Simulation summary

We ran DFT-HSE06 on the (0001) face of TaCo₃ (space group P6₃/mmc, hexagonal) (film thickness 10.3 Å) and found that its calculated band gap is 0.0 eV.